With r2SCAN, we obtain for BaF₄ [P2₁/m] an electron DOS effective mass of 29 m_0, an effective density of states at the conduction band edge at 300 K of 3.9e+21 per cm³, a ΔE to next CB of 0.00 eV, a hole effective mass of 1.1 m_0, a m*_DOS,h of 13 m_0 and a hole effective density of states (Nv) at 300 K of 1.1e+21 per cm³.
With r2SCAN, we obtain for potassium dicyanamide [P2₁/c] an electron DOS effective mass of 9.2 m_0, an effective density of states at the conduction band edge at 300 K of 7e+20 per cm³, a ΔE to next CB of 0.00 eV, a hole effective mass of 18 m_0, a m*_DOS,h of 11 m_0 and a hole effective density of states (Nv) at 300 K of 9.2e+20 per cm³.
With r²SCAN+U, we obtain for Sr₂DyMoO₆ [P2₁/c] an electron DOS effective mass of 0.99 m_0, an effective density of states at the conduction band edge at 300 K of 2.5e+19 per cm³, a gap to the next-higher conduction band in the same spin channel of 0.00 eV, a separation between the spin-up and spin-down conduction band minima of 0.54 eV, a hole effective mass of 3.7 m_0 and a m*_DOS,h of 3.0 m_0.
Calculations on Pt3TeO8 [P63mc] with r2SCAN yield an electron DOS effective mass of 3.4 m_0, an effective density of states at the conduction band edge at 300 K of 1.6e+20 per cm³, a ΔE to next CB of 0.21 eV, a hole effective mass of 1.2 m_0, a m*_DOS,h of 1.7 m_0 and a hole effective density of states (Nv) at 300 K of 5.7e+19 per cm³.
Calculations on RbK₂Tl₃Cl₆ [C2/m] with r²SCAN+rVV10 yield an electron DOS effective mass of 0.50 m_0, an effective density of states at the conduction band edge at 300 K of 8.8e+18 per cm³, a ΔE to next CB of 0.36 eV, a hole effective mass of 4.9 m_0, a m*_DOS,h of 7.1 m_0 and a hole effective density of states (Nv) at 300 K of 4.8e+20 per cm³.
Calculations on LaCuMgFeO₆ [Pc] with r²SCAN+U yield an electron DOS effective mass of 1.3 m_0, an effective density of states at the conduction band edge at 300 K of 3.5e+19 per cm³, a gap to the next-higher conduction band in the same spin channel of 0.11 eV, a hole effective mass of 2.5 m_0, a m*_DOS,h of 3.1 m_0 and a hole effective density of states (Nv) at 300 K of 1.4e+20 per cm³.
With r²SCAN+U, we obtain for Fe₂OBr₂ [Fddd] an electron DOS effective mass of 2.6 m_0, an effective density of states at the conduction band edge at 300 K of 1e+20 per cm³, a gap to the next-higher conduction band in the same spin channel of 0.12 eV, a hole effective mass of 1.7 m_0, a m*_DOS,h of 2.5 m_0 and a hole effective density of states (Nv) at 300 K of 9.8e+19 per cm³.
With r²SCAN+rVV10, we obtain for C₇H₃Br₂N [C2/m] an electron DOS effective mass of 6.1 m_0, an effective density of states at the conduction band edge at 300 K of 3.8e+20 per cm³, a ΔE to next CB of 0.02 eV, a hole effective mass of 6.7 m_0, a m*_DOS,h of 7.7 m_0 and a hole effective density of states (Nv) at 300 K of 5.3e+20 per cm³.
Calculations on calcium thiocyanate [C2/c] with r2SCAN yield an electron DOS effective mass of 6.7 m_0, an effective density of states at the conduction band edge at 300 K of 4.3e+20 per cm³, a ΔE to next CB of 0.26 eV, a hole effective mass of 1.4 m_0, a m*_DOS,h of 3.4 m_0 and a hole effective density of states (Nv) at 300 K of 1.6e+20 per cm³.
With r²SCAN+rVV10, we obtain for C₂H₄N₄O [P2₁/c] an electron DOS effective mass of 7.1 m_0, an effective density of states at the conduction band edge at 300 K of 4.7e+20 per cm³, a ΔE to next CB of 0.00 eV, a hole effective mass of 9.1 m_0, a m*_DOS,h of 10 m_0 and a hole effective density of states (Nv) at 300 K of 8.5e+20 per cm³.
Calculations on Cs4CaNi3F12 [R-3m] with r²SCAN+U yield an electron DOS effective mass of 17 m_0, an effective density of states at the conduction band edge at 300 K of 1.8e+21 per cm³, a gap to the next-higher conduction band in the same spin channel of 0.00 eV, a separation between the spin-up and spin-down conduction band minima of 1.05 eV, a m*_DOS,h of 19 m_0 and a hole effective density of states (Nv) at 300 K of 2e+21 per cm³.
With r2SCAN, we obtain for KCrP₂O₅S₂ [C2] an electron DOS effective mass of 2.6 m_0, an effective density of states at the conduction band edge at 300 K of 1e+20 per cm³, a gap to the next-higher conduction band in the same spin channel of 0.61 eV, a separation between the spin-up and spin-down conduction band minima of 0.97 eV, a hole effective mass of 4.6 m_0 and a m*_DOS,h of 5.7 m_0.
Calculations on GdCmV₂O₈ [I-4m2] with r2SCAN yield an electron DOS effective mass of 0.88 m_0, an effective density of states at the conduction band edge at 300 K of 2.1e+19 per cm³, a gap to the next-higher conduction band in the same spin channel of 0.58 eV, a separation between the spin-up and spin-down conduction band minima of 0.04 eV, a hole effective mass of 12 m_0 and a m*_DOS,h of 11 m_0.
Calculations on CsNaBe₂F₆ [C2/c] with r2SCAN yield an electron DOS effective mass of 0.55 m_0, an effective density of states at the conduction band edge at 300 K of 1e+19 per cm³, a ΔE to next CB of 1.85 eV, a hole effective mass of 3.7 m_0, a m*_DOS,h of 5.7 m_0 and a hole effective density of states (Nv) at 300 K of 3.4e+20 per cm³.
Calculations on K₃NdHo₂S₆ [C2/m] with r²SCAN+rVV10 yield an electron DOS effective mass of 1.4 m_0, an effective density of states at the conduction band edge at 300 K of 4.1e+19 per cm³, a ΔE to next CB of 0.46 eV, a hole effective mass of 0.89 m_0, a m*_DOS,h of 1.6 m_0 and a hole effective density of states (Nv) at 300 K of 5.3e+19 per cm³.
With r²SCAN+rVV10, we obtain for CsPrSiTe₄ [P2₁/m] an electron DOS effective mass of 0.80 m_0, an effective density of states at the conduction band edge at 300 K of 1.8e+19 per cm³, a ΔE to next CB of 0.32 eV, a hole effective mass of 0.68 m_0, a m*_DOS,h of 1.3 m_0 and a hole effective density of states (Nv) at 300 K of 3.8e+19 per cm³.
Calculations on dibismuth trimolybdenum dodecaoxide [C2/c] with r2SCAN yield an electron DOS effective mass of 7.4 m_0, an effective density of states at the conduction band edge at 300 K of 5.1e+20 per cm³, a ΔE to next CB of 0.00 eV, a hole effective mass of 1.5 m_0, a m*_DOS,h of 1.6 m_0 and a hole effective density of states (Nv) at 300 K of 5.3e+19 per cm³.
Calculations on Sr₁₁Ru₁₀O₃₃ [P-1] with r2SCAN yield an electron DOS effective mass of 6.5 m_0, an effective density of states at the conduction band edge at 300 K of 4.1e+20 per cm³, a gap to the next-higher conduction band in the same spin channel of 0.00 eV, a hole effective mass of 8.5 m_0, a m*_DOS,h of 7.1 m_0 and a hole effective density of states (Nv) at 300 K of 4.8e+20 per cm³.
With r²SCAN+U, we obtain for RbNiCr₂O₈ [P-3] an electron DOS effective mass of 9.9 m_0, an effective density of states at the conduction band edge at 300 K of 7.8e+20 per cm³, a gap to the next-higher conduction band in the same spin channel of 1.89 eV, a separation between the spin-up and spin-down conduction band minima of 1.37 eV, a hole effective mass of 3.3 m_0 and a m*_DOS,h of 4.5 m_0.
With r²SCAN+rVV10, we obtain for Cs3Sb2I9 [P63/mmc] an electron DOS effective mass of 0.42 m_0, an effective density of states at the conduction band edge at 300 K of 6.9e+18 per cm³, a ΔE to next CB of 0.00 eV, a hole effective mass of 1.4 m_0, a m*_DOS,h of 3.9 m_0 and a hole effective density of states (Nv) at 300 K of 1.9e+20 per cm³.
Calculations on PdCrF₆ [R-3] with r²SCAN+U yield an electron DOS effective mass of 11 m_0, an effective density of states at the conduction band edge at 300 K of 9.3e+20 per cm³, a gap to the next-higher conduction band in the same spin channel of 0.45 eV, a hole effective mass of 3.7 m_0, a m*_DOS,h of 4.3 m_0 and a hole effective density of states (Nv) at 300 K of 2.2e+20 per cm³.
Calculations on Zr2ON2 [C2/m] with r2SCAN yield an electron DOS effective mass of 1.1 m_0, an effective density of states at the conduction band edge at 300 K of 2.8e+19 per cm³, a ΔE to next CB of 1.16 eV, a hole effective mass of 1.4 m_0, a m*_DOS,h of 4.2 m_0 and a hole effective density of states (Nv) at 300 K of 2.2e+20 per cm³.
With r²SCAN+rVV10, we obtain for C₂₀H₁₀N₄O₂ [P-1] an electron DOS effective mass of 3.8 m_0, an effective density of states at the conduction band edge at 300 K of 1.8e+20 per cm³, a ΔE to next CB of 1.09 eV, a hole effective mass of 3.5 m_0, a m*_DOS,h of 3.5 m_0 and a hole effective density of states (Nv) at 300 K of 1.6e+20 per cm³.
Calculations on Li₂ZrSe₃ [C2/m] with r2SCAN yield an electron DOS effective mass of 0.68 m_0, an effective density of states at the conduction band edge at 300 K of 1.4e+19 per cm³, a ΔE to next CB of 0.39 eV, a hole effective mass of 0.71 m_0, a m*_DOS,h of 1.6 m_0 and a hole effective density of states (Nv) at 300 K of 4.9e+19 per cm³.
Calculations on Tl₂MnBrCl₃ [Immm] with r²SCAN+U+rVV10 yield an electron DOS effective mass of 1.6 m_0, an effective density of states at the conduction band edge at 300 K of 5.2e+19 per cm³, a gap to the next-higher conduction band in the same spin channel of 0.12 eV, a hole effective mass of 2.6 m_0, a m*_DOS,h of 2.9 m_0 and a hole effective density of states (Nv) at 300 K of 1.3e+20 per cm³.
Calculations on CaGeSeO₆ [P-31c] with r2SCAN yield an electron DOS effective mass of 0.63 m_0, an effective density of states at the conduction band edge at 300 K of 1.3e+19 per cm³, a ΔE to next CB of 0.38 eV, a hole effective mass of 8.3 m_0, a m*_DOS,h of 24 m_0 and a hole effective density of states (Nv) at 300 K of 2.9e+21 per cm³.
With r²SCAN+rVV10, we obtain for Cs₃CuHf₂Te₁₀ [P-1] an electron DOS effective mass of 4.3 m_0, an effective density of states at the conduction band edge at 300 K of 2.2e+20 per cm³, a ΔE to next CB of 0.00 eV, a hole effective mass of 3.4 m_0, a m*_DOS,h of 3.9 m_0 and a hole effective density of states (Nv) at 300 K of 1.9e+20 per cm³.
Calculations on BaPa2S6 [P-31m] with r²SCAN+rVV10 yield an electron DOS effective mass of 6.4 m_0, an effective density of states at the conduction band edge at 300 K of 4.1e+20 per cm³, a ΔE to next CB of 0.00 eV, a hole effective mass of 0.92 m_0, a m*_DOS,h of 0.90 m_0 and a hole effective density of states (Nv) at 300 K of 2.1e+19 per cm³.
Calculations on Y₂BiPuO₈ [Cmmm] with r2SCAN yield an electron DOS effective mass of 12 m_0, an effective density of states at the conduction band edge at 300 K of 1e+21 per cm³, a gap to the next-higher conduction band in the same spin channel of 0.02 eV, a hole effective mass of 0.74 m_0, a m*_DOS,h of 3.4 m_0 and a hole effective density of states (Nv) at 300 K of 1.6e+20 per cm³.
With r²SCAN+rVV10, we obtain for Cs2PdI2Br2 [Pmm2] an electron DOS effective mass of 1.5 m_0, an effective density of states at the conduction band edge at 300 K of 4.6e+19 per cm³, a ΔE to next CB of 3.54 eV, a hole effective mass of 2.2 m_0, a m*_DOS,h of 3.7 m_0 and a hole effective density of states (Nv) at 300 K of 1.8e+20 per cm³.
With r2SCAN, we obtain for Cs2SF6 [P-3m1] an electron DOS effective mass of 1.7 m_0, an effective density of states at the conduction band edge at 300 K of 5.5e+19 per cm³, a ΔE to next CB of 0.53 eV, a hole effective mass of 14 m_0, a m*_DOS,h of 21 m_0 and a hole effective density of states (Nv) at 300 K of 2.4e+21 per cm³.
Calculations on C₇H₁₀Cl₃NO₄ [P3₁] with r²SCAN+rVV10 yield an electron DOS effective mass of 12 m_0, an effective density of states at the conduction band edge at 300 K of 1e+21 per cm³, a ΔE to next CB of 0.00 eV, a hole effective mass of 42 m_0, a m*_DOS,h of 17 m_0 and a hole effective density of states (Nv) at 300 K of 1.7e+21 per cm³.